Simulation summary

Within r2SCAN, an O atom (bonded to 1 Ga and 2 Zn at 1.86 to 2.04 Å) in Ga-Zn-O in the amorphous phase (Ga:Zn at. ratio 1:1) (defect-free, quenched sample 4) (remark: such values missed their lab check; a learned potential made the glass) is found to have a ¹⁷O quadrupolar coupling constant C_Q of 4.30 MHz and a η_Q of 0.47.
Within LAK on r²SCAN geometries, an O atom (bonded to 1 Ga and 2 Zn; to 2 Ga and 2 Zn without the defect; 2.48 Å from the defect) at an O vacancy holding one H (charge +1; as H on metal; the missing O was bonded to 2 Ga and 1 Zn; nearest metals Ga at 1.8 Å, Ga at 2.2 Å, Zn at 2.4 Å, Ga at 2.9 Å and Ga at 3.1 Å) in Ga-Zn-O in the amorphous phase (Ga:Zn at. ratio 5:1) (remark: such values missed their lab check; a learned potential made the glass) is found to have a ¹⁷O quadrupolar coupling constant C_Q of 3.47 MHz.
Within LAK on r²SCAN geometries, an O atom (bonded to 2 In and 1 Ga; 2.75 Å from the defect) at an O vacancy holding one H (charge +1; as H on metal; the missing O was bonded to 1 In and 2 Ga; nearest metals Ga at 1.9 Å, In at 2.3 Å, Ga at 2.5 Å, Ga at 2.8 Å and Ga at 3.5 Å) in In-Ga-O in the amorphous phase (In:Ga at. ratio 1:2) (remark: such values missed their lab check; a learned potential made the glass; the sign means little, as η is near 1) is found to have a ¹⁷O quadrupolar coupling constant C_Q of 3.97 MHz.
Within HSE06 on r²SCAN geometries, an O atom (bonded to 3 Ga; 2.87 Å from the defect) at an O vacancy (charge 0; the missing O was bonded to 3 Ga; nearest metals Ga at 1.4 Å, Ga at 1.7 Å, Ga at 2.0 Å, Ga at 3.3 Å and Ga at 3.7 Å) in amorphous InGaZnO_x (In/Ga/Zn molar ratio 1/4/1) (remark: such values missed their lab check; a learned potential made the glass; includes a lasting rearrangement of the glass) is found to have a ¹⁷O quadrupolar coupling constant C_Q of 5.74 MHz.